Simulation summary

Within WC, SiGe<sub>5</sub>P<sub>8</sub> [Cc] (remark: doubtful: it includes the strain energy of another functional's geometry) is found to have an excess enthalpy over a mechanical mixture of P31c Si<sub>3</sub>P<sub>4</sub> and P31c Ge<sub>3</sub>P<sub>4</sub> of 1.571 meV atom⁻¹. Si5GeP8 [Cc] was studied in HSE06 hybrid DFT (remark: doubtful: it includes the strain energy of another functional's geometry), where its excess enthalpy over a mechanical mixture of P31c Si<sub>3</sub>P<sub>4</sub> and P31c Ge<sub>3</sub>P<sub>4</sub> equals 3.334 meV atom⁻¹.